[HSE] 8H-SiC: calculated band gap = 2.7 eV; vs experiment: band gap 2.86 eV (8H, indirect, exciton gap)
[HSE] NaAgCd4Ga2Se8 (space group Pm, no. 6): calculated band gap = 1.7 eV
[HSE] molybdenum tungsten nitride MoW2N6 (space group C222, no. 21), at 1.5 gigapascals: calculated band gap = 1.4 eV
[BEEF-vdW] Hg4SSeTe2 (space group I-42m, no. 121), +2.4% [110] uniaxial strain: calculated band gap = 0.0 eV